DFT results

r2SCAN gives Ca3Al2Si2 [Immm] (r2SCAN structure, axes a < b < c) a Fermi velocity averaged over the Fermi surface of 5.29 ×10⁵ m/s.
ωB97M-V/SMD//B3LYP-D4 with 12 explicit outer waters gives the aqueous equilibrium [InCl4(H2O)2]⁻ + Cl⁻ ⇌ [InCl5(H2O)]²⁻ + H2O (remark: this method missed its lab check; the method's mean absolute error on like measurements is 1.8 log units) a log10 K$_{assoc}$ at T = 25 °C of -5.8 and a standard Gibbs energy of reaction (Δ$_{r}$G°) at 25 °C of 33.3 kJ/mol.
rev-vdW-DF2 predicts that solid Hf(C4H9Se)2(C5H5)2 (C4H9Se has SMILES CC(C)(C)[Se-]) (molecular crystal, space group P41212, 4 formula units per primitive cell, hypothetical packing copied from the Zr analogue) (remark: this method missed its lab check on differences between like compounds; this functional's sublimation energies depend on the pseudopotentials) has a vibrationless sublimation energy Δ$_{sub}$E at 0 K of 141.6 kJ/mol, a ΔH$_{sub}$(298 K) of 136.0 kJ/mol, a cohesive energy of the crystal relative to unrelaxed molecules of 152.7 kJ/mol and an energy change on relaxing an isolated molecule from its crystal geometry of -11.1 kJ/mol.
rev-vdW-DF2 gives the band of the bend of CH bonded to two C (the 6th highest in wavenumber of 9 such; 3 modes per cell) at the reacting site after the step OH* + aniline → NHPh* + H2O on hydroxylated m-HfO$_{2}$($\bar{1}$11) with 2.3 terminal and 2.3 bridging OH groups per nm² (computational cell 1.3 nm² in area) (remark: not checked against measurements; the product may have lower forms) a per-cell infrared absorption intensity for light polarized normal to the surface of 2.4 km/mol.
r2SCAN-D4//ωB97X-D3(BJ) gives gaseous CoOCl (name: chlorooxocobalt) (remark: not checked against measurements) a vertical electron affinity EA_v of 2.60 eV, an AEA of 2.62 eV and an anion vertical detachment energy of 2.71 eV.
transition-state theory on PBEsol gives an isolated Cu adatom at the B-type step (triangular microfacet) on Ru(0001) (remark: the same calculation in r2SCAN+rVV10 missed its lab check on barriers) a rate constant k(25 °C) per path for hops along the step's lower edge of 6700 s⁻¹, a rate constant k(100 °C) per path for hops along the step's lower edge of 340000 s⁻¹, a rate constant k(250 °C) per path for hops along the step's lower edge of 3e+07 s⁻¹ and a rate constant k(400 °C) per path for hops along the step's lower edge of 3.6e+08 s⁻¹.
rev-vdW-DF2 gives substitutional Au on the Se site in freestanding 2H-WSe$_{2}$ monolayer (remark: not checked against measurements) a formation energy when neutral (from fcc Au and solid Se) of 3.21 eV.
r2SCAN+rVV10//rev-vdW-DF2 gives adsorbed C$_{2}$H$_{6}$ on Al-terminated Al$_{3}$Ta(110) (remark: the same calculation in rev-vdW-DF2 missed its lab check on binding energies) a harmonic free energy of adsorption at 10 Pa and 200 °C of 0.73 eV, a harmonic free energy of adsorption at 10 Pa and 300 °C of 0.92 eV and a harmonic free energy of adsorption at 10 Pa and 400 °C of 1.09 eV.
r2SCAN+rVV10 predicts that a restructured amorphous InGaZnO$_{4}$ surface bearing OH groups following uptake of 3.4 HF per nm² (periodic surface cell, 1.16 nm² in area) (remark: a rebuilt layer, which a real surface needn't reach; one patch of a glass that a learned potential made) has a vacuum level offset between the modified and unmodified surfaces (modified minus unmodified), referenced to the bulk-like region of the slab of 0.58 eV.
optB88-vdW//rev-vdW-DF2 predicts that the reaction CH2CH* → CH2* + CH* on Si-terminated TaSi2(10-12) (remark: the same calculation in rev-vdW-DF2 missed its lab check) has an E$_{TS}$ − E$_{IS}$, with the adsorbed reactant as initial state of 0.72 eV.
PBE0-D3(BJ)//ωB97X-D3(BJ) gives F atom loss on electron ionization of gaseous Si(CF$_{3}$)F leaving a rearranged Si(CF$_{3}$)⁺ cation and 2 free electrons (remark: not checked against measurements) an E$_{th}$ (thermochemical, 0 K) of 12.83 eV.
r2SCAN on r2SCAN+rVV10 geometries gives one triplet O2 molecule in amorphous SiO$_{2}$ structure of typical density obtained via bond-switching moves (at the minimum-energy site of one simulation cell, centre 3.07 Å from the closest atom of the guest-free glass, closest contact O···O = 2.97 Å) (remark: not checked against measurements; the glass is a bond-switching model; the search can miss sites where the gas takes an electron or reacts) an incorporation energy relative to the isolated gas species (negative if bound) of -0.09 eV.
r2SCAN on HSE06 geometries gives a monovacancy (V$_{\mathrm{Si}}$) in diamond cubic silicon [No. 227] (charge -1, spin 1/2, about C2v symmetry, nucleus: Si with 4 Si at 2.36 to 2.40 Å, 2.4 Å from the atom with the most spin, mean of 2 alike) (remark: not the lowest state that a search found; the ground state is unsure) a N↑ − N↓ in the atom's Voronoi cell of 0.054 electrons.
RPBE//rev-vdW-DF2 predicts that CH$_{3}$N(CH$_{2}$)CH$_{3}$* dissociation to CH$_{3}$N(CH)CH$_{3}$* + H* at the (111) surface of iridium has an E$_{TS}$ − E$_{IS}$, with the adsorbed reactant as initial state of 0.51 eV.
HSE06 on r2SCAN geometries predicts that an In atom (neighbours O at 2.12, 2.16, 2.16, 2.17, 2.24 and 2.29 Å; nearest metal Ga at 3.16 Å; 5.08 Å from the defect) at an O vacancy (charge +1; the missing O was bonded to 2 In and 2 Ga; nearest metals Ga at 1.7 Å, In at 2.0 Å, In at 2.4 Å, Ga at 2.5 Å and Ga at 3.4 Å) in amorphous indium gallium oxide with an atomic In:Ga ratio of 1:2 (remark: a learned potential made the glass; this form is never the stable one in HSE06) has a site-projected s spin magnetisation (PAW sphere) of 0.003 electrons, a p-projected spin density integrated over the atomic PAW sphere of 0.001 electrons and an on-site d spin population (PAW sphere) of 0.001 electrons.
r2SCAN gives an In atom (neighbours O at 2.10, 2.14, 2.16, 2.16, 2.17 and 2.34 Å; nearest metal Ga at 2.95 Å; 4.62 Å from the defect) at an O vacancy (charge +1; the missing O was bonded to 3 Ga; nearest metals Ga at 1.5 Å, Ga at 2.4 Å, Ga at 2.7 Å, Ga at 2.8 Å and Ga at 3.1 Å) in amorphous indium gallium oxide with an atomic In:Ga ratio of 1:5 (remark: a learned potential made the glass; it may ionize in a larger cell; this form is never the stable one in HSE06) a site-projected s spin magnetisation (PAW sphere) of 0.011 electrons, a p-projected spin density integrated over the atomic PAW sphere of 0.004 electrons and an on-site d spin population (PAW sphere) of 0.001 electrons.
rev-vdW-DF2 gives adsorbed MoO(acac) on the molybdenum (111) surface (acac: acetylacetonate) a Bader charge on the adsorbate (net) of -1.75 e, a ΔΦ upon adsorption (1 adsorbate per 1.2 nm²) of -0.35 eV and an upper end of the adsorbate's harmonic vibrational spectrum of 3024 cm⁻¹.
ωB97M-V/SMD//B3LYP-D4 gives the aqueous cleavage of the Si-C bond of Si(OH)3-CH(SiH3)2 (a cluster model of SiC or SiCO) by water (3 further explicit waters, in pure water, associative path) (remark: this method missed its lab check; the change with temperature is unreliable) a ΔG‡ at 80 °C (maximum rise in G from the reactants or any prior minimum) of 162.4 kJ/mol, a log10 of the per-bond transition state theory rate in s⁻¹ at 80 °C in pure H2O of -11.1, a ΔG‡ at 160 °C (maximum rise in G from the reactants or any prior minimum) of 176.3 kJ/mol and a log10 of the per-bond transition state theory rate in s⁻¹ at 160 °C in pure H2O of -8.3.
ωB97M-V//ωB97X-D3(BJ) predicts that the gas-phase dissociative electron attachment e⁻ + PMe2(iPr) → PMe2 + iPr⁻ (remark: not checked against measurements) has an E$_{th}$ (thermochemical, 0 K) of 3.22 eV.
r2SCAN + defect scattering theory predicts that an Ag dopant on a Cu site (Ag$_{\mathrm{Cu}}$) in copper dialuminide [No. 140] (remark: not checked against measurements) has an average residual resistivity per at.% over crystal directions, dilute limit of 0.623 μΩ cm per at.%, an a-axis residual resistivity per atomic percent in the dilute limit of 0.625 μΩ cm per at.% and a specific residual resistivity along the c axis (dilute limit) of 0.619 μΩ cm per at.%.
rev-vdW-DF2 on r2SCAN+rVV10 geometries gives one Zr atom on free-standing monolayer h-BN with a single B vacancy whose 3 rim atoms are replaced by O (remark: the same calculation in r2SCAN+rVV10 missed its lab check; the highest hop lies on one face, not in the crossing) an energy at the top of the pass-through barrier, relative to the atom far from the sheet of -0.48 eV and an energy difference between the penetration transition state and an adatom on the pristine sheet, positive if the transition state is higher of 0.61 eV.
scalar-relativistic MP2 gives an isolated Ne⁰–Pb⁰ atom pair (lowest state found, E(AB) − E(A) − E(B)) (remark: not checked against measurements; lacks spin-orbit coupling, which matters here) an interaction energy ΔE$_{int}$ at 2.6 Å of 0.105 eV and an interaction energy ΔE$_{int}$ at 2.8 Å of 0.028 eV.
ωB97M-V/C-PCM//B3LYP-D4 predicts that aqueous-phase Hf–O bond scission in the HfO$_{2}$ cluster model Hf(OH)$_{3}$-OHf(OH)$_{3}$ by CH3COOH (3 extra explicit H2O, [etchant] = 1 M, incoming ligand coordinates to the metal first) (remark: this method missed its lab check; includes the metal's uptake of water; the metal may hold too few waters; forms with a further bridge, which can be much lower, were left out) has a Gibbs free energy of the reactant complex relative to the separated reactants at 25 °C of -131.4 kJ/mol, a ΔG of TS1 for Hf-O bond formation at 25 °C with respect to the separate reactants of -105.1 kJ/mol, a Gibbs free energy of the first intermediate (bond intact, new non-water ligand on the metal) relative to the separated reactants at 25 °C of -188.3 kJ/mol, a ΔG of the second intermediate vs. separated reactants (bond intact, new ligand other than H2O on the metal, 25 °C) of -127.6 kJ/mol, a free energy at 25 °C of the third activated complex (cleavage of the Hf-O bond) with the separated reactants taken as zero of -119.9 kJ/mol and a free energy of the product complex with respect to the isolated reactants at 25 °C of -134.0 kJ/mol.
rev-vdW-DF2 gives gaseous Mo(C11H19N2)2(NtBu)2 (C11H19N2 has SMILES CC(C)(C)c1cc(C(C)(C)C)[n-]n1) (from the crystal with space group P21/c, 4 formula units per primitive cell) a μ of 1.37 D and an average Mo–N bond length of 2.048 Å.
HSE06 on r2SCAN geometries gives an O atom (bonded to 1 In, 1 Ga and 1 Zn; 3.07 Å from the defect) at an O vacancy holding one H (charge +1; as H on metal; the missing O was bonded to 3 Ga; nearest metals Ga at 1.8 Å, Ga at 2.0 Å, Ga at 2.1 Å, Ga at 2.8 Å and Ga at 3.4 Å) in amorphous InGaZnO_x (In/Ga/Zn molar ratio 1/4/1) (remark: such values missed their lab check; a learned potential made the glass) a ¹⁷O C_Q of 5.29 MHz.
PBEsol predicts that a single ruthenium adatom at an A-type step, with its square microfacet, on Rh(111) (remark: the same calculation in r2SCAN+rVV10 missed its lab check on barriers; functionals disagree on its spin) has an energy barrier for adatom hops across the upper terrace of 0.283 eV, a hop barrier for an adatom attached at the step's foot, moving along the step of 0.884 eV, an energy barrier for an adatom at the upper step edge to hop down to the lower terrace of 0.851 eV, an Ehrlich–Schwöbel barrier via hopping (saddle-point energy at the step minus that on the terrace) of 0.598 eV, a push-out barrier for step descent, from the upper edge of 0.264 eV and an ESB for descent by exchange (descent transition state relative to terrace transition state) of 0.010 eV.
rev-vdW-DF2 predicts that Ti(CH3NCH2)(N(CH3)2)3 adsorbed on Si-terminated TiSi(210) (axes b < c < a) has a maximum Ti-N bond length within the adsorbate of 2.19 Å and a maximum C-N bond length within the adsorbate of 1.48 Å.
r2SCAN-D4//ωB97X-D3(BJ) gives the RhF$_{2}$ + O⁺ + 2e⁻ channel in the electron ionization of gas-phase RhOF$_{2}$ (remark: not checked against measurements) an E$_{th}$ (thermochemical, 0 K) of 17.48 eV.
rev-vdW-DF2 on r2SCAN+rVV10 geometries gives one Hf atom on a free-standing 1H-MoS$_{2}$ monolayer with a top-bottom S vacancy pair at the closest possible separation (remark: not checked against measurements) a through-sheet diffusion barrier from where the atom lands of 3.93 eV.
r2SCAN gives an ordered alloy formed by replacing 1 out of every 4 As atoms with P in gallium(III) arsenide [No. 216] (neutral Ga$_{4}$As$_{3}$P supercell, space group P$\bar{4}$3m, (111)[11$\bar{2}$] shear, all other stress components relaxed) a strain perpendicular to the slip plane at a shear strain of 21% of 0.1 %, a strain perpendicular to the slip plane at a shear strain of 24.5% of 0.1 %, a strain perpendicular to the slip plane at a shear strain of 28% of -0.1 %, a strain perpendicular to the slip plane at a shear strain of 31.5% of -0.4 %, a strain perpendicular to the slip plane at a shear strain of 35% of -0.7 % and a strain perpendicular to the slip plane at a shear strain of 38.5% of -1.1 %.
HSE06-D3//r2SCAN+rVV10 gives SiH$_{4}$ precursor or reactant on a fluorinated α-Al$_{2}$O$_{3}$(0001) surface with 15.3 bridging fluorine atoms per nm² (molecularly adsorbed at 0.73 per nm²) (remark: not checked against measurements) an E$_{ads}$ (negative for stable adsorption) of -0.23 eV.
ωB97M-V//ωB97X-D3(BJ) predicts that the gas-phase dissociation Ru(allyl)Br(CO)3⁻ (rearranged) → RuBr(CO)3 + allyl⁻ (remark: not checked against measurements) has an E$_{diss}$ at 0 K of 3.12 eV.